Computed values

crystal; functional; remark; segregation energy relative to the same defect in bulk MoSi2 (negative = favourable) [eV]
diffusion of the interstitial N along the (211) twin boundary in C11b MoSi2; GGA-PBEsol; not checked against measurements; -1.92